{"compound": "an isolated pair of neutral Ar and Re atoms", "system": "lowest electronic state found", "method": "scalar-relativistic r2SCAN", "HOMO eigenvalue at an interatomic distance of 1.3 Å [eV]": -4.73, "HOMO eigenvalue at an interatomic distance of 1.4 Å [eV]": -4.31, "HOMO eigenvalue at an interatomic distance of 1.5 Å [eV]": -3.90, "HOMO eigenvalue at an interatomic distance of 1.6 Å [eV]": -3.61, "HOMO eigenvalue at an interatomic distance of 1.8 Å [eV]": -3.27, "HOMO eigenvalue at an interatomic distance of 2 Å [eV]": -4.07}
{"compound": "S–Zn pair (neutral atoms, isolated)", "system": "lowest-energy electronic solution found", "method": "scalar-relativistic r2SCAN", "HOMO eigenvalue at an interatomic distance of 0.2 Å [eV]": -4.11, "HOMO eigenvalue at an interatomic distance of 0.25 Å [eV]": -3.91, "HOMO eigenvalue at an interatomic distance of 0.3 Å [eV]": -3.65, "HOMO eigenvalue at an interatomic distance of 0.35 Å [eV]": -3.13, "HOMO eigenvalue at an interatomic distance of 0.4 Å [eV]": -2.92, "HOMO eigenvalue at an interatomic distance of 0.45 Å [eV]": -2.79}
{"compound": "Ga–Zr pair (neutral atoms, isolated)", "system": "lowest-energy electronic solution found", "method": "scalar-relativistic r2SCAN", "HOMO eigenvalue at an interatomic distance of 0.3 Å [eV]": -4.06, "HOMO eigenvalue at an interatomic distance of 0.35 Å [eV]": -2.48, "HOMO eigenvalue at an interatomic distance of 0.4 Å [eV]": -2.30, "HOMO eigenvalue at an interatomic distance of 0.45 Å [eV]": -3.24, "HOMO eigenvalue at an interatomic distance of 0.5 Å [eV]": -3.73, "HOMO eigenvalue at an interatomic distance of 0.6 Å [eV]": -3.48}
{"compound": "Br–Sb pair (neutral atoms, isolated)", "system": "lowest-energy electronic solution found", "method": "scalar-relativistic r2SCAN", "HOMO eigenvalue at an interatomic distance of 0.3 Å [eV]": -3.93, "HOMO eigenvalue at an interatomic distance of 0.35 Å [eV]": -2.47, "HOMO eigenvalue at an interatomic distance of 0.4 Å [eV]": -2.08, "HOMO eigenvalue at an interatomic distance of 0.45 Å [eV]": -3.43, "HOMO eigenvalue at an interatomic distance of 0.5 Å [eV]": -3.92, "HOMO eigenvalue at an interatomic distance of 0.6 Å [eV]": -3.34}
{"compound": "Ne–Mg pair (neutral atoms, isolated)", "system": "lowest-energy electronic solution found", "method": "scalar-relativistic r2SCAN", "HOMO eigenvalue at an interatomic distance of 0.8 Å [eV]": -3.84, "HOMO eigenvalue at an interatomic distance of 0.9 Å [eV]": -4.23, "HOMO eigenvalue at an interatomic distance of 1 Å [eV]": -4.17, "HOMO eigenvalue at an interatomic distance of 1.1 Å [eV]": -4.14, "HOMO eigenvalue at an interatomic distance of 1.2 Å [eV]": -4.13, "HOMO eigenvalue at an interatomic distance of 1.3 Å [eV]": -4.12}
{"compound": "Rb–Sr pair (neutral atoms, isolated)", "system": "lowest-energy electronic solution found", "method": "scalar-relativistic r2SCAN", "HOMO eigenvalue at an interatomic distance of 1.3 Å [eV]": -3.35, "HOMO eigenvalue at an interatomic distance of 1.4 Å [eV]": -2.64, "HOMO eigenvalue at an interatomic distance of 1.5 Å [eV]": -2.23, "HOMO eigenvalue at an interatomic distance of 1.6 Å [eV]": -1.97, "HOMO eigenvalue at an interatomic distance of 1.8 Å [eV]": -1.74, "HOMO eigenvalue at an interatomic distance of 2 Å [eV]": -1.89}
{"compound": "Se–Rb pair (neutral atoms, isolated)", "system": "lowest-energy electronic solution found", "method": "scalar-relativistic r2SCAN", "HOMO eigenvalue at an interatomic distance of 0.3 Å [eV]": -4.02, "HOMO eigenvalue at an interatomic distance of 0.35 Å [eV]": -3.68, "HOMO eigenvalue at an interatomic distance of 0.4 Å [eV]": -2.90, "HOMO eigenvalue at an interatomic distance of 0.45 Å [eV]": -3.37, "HOMO eigenvalue at an interatomic distance of 0.5 Å [eV]": -4.14, "HOMO eigenvalue at an interatomic distance of 0.6 Å [eV]": -3.40}
{"compound": "Ar–Cr pair (neutral atoms, isolated)", "system": "lowest-energy electronic solution found", "method": "scalar-relativistic r2SCAN", "HOMO eigenvalue at an interatomic distance of 3 Å [eV]": -3.69}
{"compound": "P–In pair (neutral atoms, isolated)", "system": "lowest-energy electronic solution found", "method": "scalar-relativistic r2SCAN", "HOMO eigenvalue at an interatomic distance of 2 Å [eV]": -5.48, "HOMO eigenvalue at an interatomic distance of 2.2 Å [eV]": -5.13}
{"compound": "Si–Sb pair (neutral atoms, isolated)", "system": "lowest-energy electronic solution found", "method": "scalar-relativistic r2SCAN", "HOMO eigenvalue at an interatomic distance of 1.3 Å [eV]": -4.40, "HOMO eigenvalue at an interatomic distance of 1.4 Å [eV]": -4.78, "HOMO eigenvalue at an interatomic distance of 1.5 Å [eV]": -5.17, "HOMO eigenvalue at an interatomic distance of 1.6 Å [eV]": -5.55, "HOMO eigenvalue at an interatomic distance of 1.8 Å [eV]": -6.14, "HOMO eigenvalue at an interatomic distance of 2 Å [eV]": -6.16}
{"compound": "N–Ru pair (neutral atoms, isolated)", "system": "lowest-energy electronic solution found", "method": "scalar-relativistic r2SCAN", "HOMO eigenvalue at an interatomic distance of 1 Å [eV]": -3.75, "HOMO eigenvalue at an interatomic distance of 1.1 Å [eV]": -4.01, "HOMO eigenvalue at an interatomic distance of 1.2 Å [eV]": -4.28, "HOMO eigenvalue at an interatomic distance of 1.3 Å [eV]": -4.52, "HOMO eigenvalue at an interatomic distance of 1.4 Å [eV]": -4.72}
{"compound": "F–Br pair (neutral atoms, isolated)", "system": "lowest-energy electronic solution found", "method": "scalar-relativistic r2SCAN", "HOMO eigenvalue at an interatomic distance of 0.45 Å [eV]": -4.77, "HOMO eigenvalue at an interatomic distance of 0.5 Å [eV]": -4.31, "HOMO eigenvalue at an interatomic distance of 0.6 Å [eV]": -4.76, "HOMO eigenvalue at an interatomic distance of 0.7 Å [eV]": -5.31, "HOMO eigenvalue at an interatomic distance of 0.8 Å [eV]": -4.96, "HOMO eigenvalue at an interatomic distance of 0.9 Å [eV]": -4.97}
{"compound": "an isolated pair of neutral N and K atoms", "system": "lowest electronic state found", "method": "scalar-relativistic r2SCAN", "HOMO eigenvalue at an interatomic distance of 0.35 Å [eV]": -4.00, "HOMO eigenvalue at an interatomic distance of 0.4 Å [eV]": -3.95, "HOMO eigenvalue at an interatomic distance of 0.45 Å [eV]": -4.12, "HOMO eigenvalue at an interatomic distance of 0.5 Å [eV]": -4.89, "HOMO eigenvalue at an interatomic distance of 0.6 Å [eV]": -5.40, "HOMO eigenvalue at an interatomic distance of 0.7 Å [eV]": -4.77}
{"compound": "Cu–Ag pair (neutral atoms, isolated)", "system": "lowest-energy electronic solution found", "method": "scalar-relativistic r2SCAN", "HOMO eigenvalue at an interatomic distance of 1.3 Å [eV]": -4.00, "HOMO eigenvalue at an interatomic distance of 1.4 Å [eV]": -4.02, "HOMO eigenvalue at an interatomic distance of 1.5 Å [eV]": -4.15, "HOMO eigenvalue at an interatomic distance of 1.6 Å [eV]": -4.33, "HOMO eigenvalue at an interatomic distance of 1.8 Å [eV]": -4.68, "HOMO eigenvalue at an interatomic distance of 2 Å [eV]": -4.89}
{"compound": "an isolated pair of neutral B and Ge atoms", "system": "lowest electronic state found", "method": "scalar-relativistic r2SCAN", "HOMO eigenvalue at an interatomic distance of 0.1 Å [eV]": -2.20, "HOMO eigenvalue at an interatomic distance of 0.125 Å [eV]": -2.11, "HOMO eigenvalue at an interatomic distance of 0.15 Å [eV]": -2.56, "HOMO eigenvalue at an interatomic distance of 0.2 Å [eV]": -2.89, "HOMO eigenvalue at an interatomic distance of 0.25 Å [eV]": -2.82, "HOMO eigenvalue at an interatomic distance of 0.3 Å [eV]": -2.75}
{"compound": "an isolated pair of neutral F and Cr atoms", "system": "lowest electronic state found", "method": "scalar-relativistic r2SCAN", "HOMO eigenvalue at an interatomic distance of 0.9 Å [eV]": -3.67, "HOMO eigenvalue at an interatomic distance of 1 Å [eV]": -3.90, "HOMO eigenvalue at an interatomic distance of 1.1 Å [eV]": -3.54, "HOMO eigenvalue at an interatomic distance of 1.2 Å [eV]": -3.60, "HOMO eigenvalue at an interatomic distance of 1.3 Å [eV]": -3.85, "HOMO eigenvalue at an interatomic distance of 1.4 Å [eV]": -4.19}
{"compound": "an isolated pair of neutral Ca and In atoms", "system": "lowest electronic state found", "method": "scalar-relativistic r2SCAN", "HOMO eigenvalue at an interatomic distance of 1.2 Å [eV]": -2.51, "HOMO eigenvalue at an interatomic distance of 1.3 Å [eV]": -3.01, "HOMO eigenvalue at an interatomic distance of 1.4 Å [eV]": -2.88, "HOMO eigenvalue at an interatomic distance of 1.5 Å [eV]": -3.53, "HOMO eigenvalue at an interatomic distance of 1.6 Å [eV]": -3.53, "HOMO eigenvalue at an interatomic distance of 1.8 Å [eV]": -3.54}
{"compound": "Pt–Hg pair (neutral atoms, isolated)", "system": "lowest-energy electronic solution found", "method": "scalar-relativistic r2SCAN", "HOMO eigenvalue at an interatomic distance of 1 Å [eV]": -6.61, "HOMO eigenvalue at an interatomic distance of 1.1 Å [eV]": -5.84, "HOMO eigenvalue at an interatomic distance of 1.2 Å [eV]": -5.86, "HOMO eigenvalue at an interatomic distance of 1.3 Å [eV]": -4.85, "HOMO eigenvalue at an interatomic distance of 1.4 Å [eV]": -4.98, "HOMO eigenvalue at an interatomic distance of 1.5 Å [eV]": -5.15}
{"compound": "an isolated pair of neutral Cu and Lu atoms", "system": "lowest electronic state found", "method": "scalar-relativistic r2SCAN", "HOMO eigenvalue at an interatomic distance of 0.8 Å [eV]": -4.26, "HOMO eigenvalue at an interatomic distance of 0.9 Å [eV]": -4.26, "HOMO eigenvalue at an interatomic distance of 1 Å [eV]": -4.10, "HOMO eigenvalue at an interatomic distance of 1.1 Å [eV]": -3.96, "HOMO eigenvalue at an interatomic distance of 1.2 Å [eV]": -3.82, "HOMO eigenvalue at an interatomic distance of 1.3 Å [eV]": -3.68}
{"compound": "Cl–W pair (neutral atoms, isolated)", "system": "lowest-energy electronic solution found", "method": "scalar-relativistic r2SCAN", "HOMO eigenvalue at an interatomic distance of 1.3 Å [eV]": -3.57, "HOMO eigenvalue at an interatomic distance of 1.4 Å [eV]": -3.28, "HOMO eigenvalue at an interatomic distance of 1.5 Å [eV]": -3.83, "HOMO eigenvalue at an interatomic distance of 1.6 Å [eV]": -4.00, "HOMO eigenvalue at an interatomic distance of 1.8 Å [eV]": -4.02, "HOMO eigenvalue at an interatomic distance of 2 Å [eV]": -4.41}
{"compound": "N–Pd pair (neutral atoms, isolated)", "system": "lowest-energy electronic solution found", "method": "scalar-relativistic r2SCAN", "HOMO eigenvalue at an interatomic distance of 0.15 Å [eV]": -5.69, "HOMO eigenvalue at an interatomic distance of 0.2 Å [eV]": -5.19, "HOMO eigenvalue at an interatomic distance of 0.25 Å [eV]": -5.26, "HOMO eigenvalue at an interatomic distance of 0.3 Å [eV]": -5.41, "HOMO eigenvalue at an interatomic distance of 0.35 Å [eV]": -5.35, "HOMO eigenvalue at an interatomic distance of 0.4 Å [eV]": -5.21}
{"compound": "an isolated pair of neutral Ar and Kr atoms", "system": "lowest electronic state found", "method": "scalar-relativistic r2SCAN", "HOMO eigenvalue at an interatomic distance of 1.8 Å [eV]": -3.87, "HOMO eigenvalue at an interatomic distance of 2 Å [eV]": -5.45, "HOMO eigenvalue at an interatomic distance of 2.2 Å [eV]": -6.74, "HOMO eigenvalue at an interatomic distance of 2.4 Å [eV]": -7.70, "HOMO eigenvalue at an interatomic distance of 2.6 Å [eV]": -8.38, "HOMO eigenvalue at an interatomic distance of 2.8 Å [eV]": -8.85}
{"compound": "Cs–Re pair (neutral atoms, isolated)", "system": "lowest-energy electronic solution found", "method": "scalar-relativistic r2SCAN", "HOMO eigenvalue at an interatomic distance of 1.5 Å [eV]": -3.97, "HOMO eigenvalue at an interatomic distance of 1.6 Å [eV]": -3.83, "HOMO eigenvalue at an interatomic distance of 1.8 Å [eV]": -3.99, "HOMO eigenvalue at an interatomic distance of 2 Å [eV]": -3.81, "HOMO eigenvalue at an interatomic distance of 2.2 Å [eV]": -3.54, "HOMO eigenvalue at an interatomic distance of 2.4 Å [eV]": -3.27}
{"compound": "I–Pt pair (neutral atoms, isolated)", "system": "lowest-energy electronic solution found", "method": "scalar-relativistic r2SCAN", "HOMO eigenvalue at an interatomic distance of 0.4 Å [eV]": -3.85, "HOMO eigenvalue at an interatomic distance of 0.45 Å [eV]": -2.82, "HOMO eigenvalue at an interatomic distance of 0.5 Å [eV]": -2.59, "HOMO eigenvalue at an interatomic distance of 0.6 Å [eV]": -3.26, "HOMO eigenvalue at an interatomic distance of 0.7 Å [eV]": -3.09, "HOMO eigenvalue at an interatomic distance of 0.8 Å [eV]": -1.25}